First-principles data

| Crystal | Symmetry | System | Method | Result |
|---|---|---|---|---|
| rhombohedral InAl₆P₄As₃ | R3m, No. 160 | neutral point defect V_P (site 1 of 4), calculated in a cell of 42 atoms | DFT-r2SCAN | calculated widest gap near the Fermi level 0.270 eV; calculated gap between filled and empty levels 0.000 eV |
| rhombohedral IrPd₂Sn₄ | R-3m, No. 166 | (10-11) surface plane, 10.8 Å thick | r²SCAN+SOC | density of states within about 0.2 eV of the Fermi level 0.485 states/eV per atom |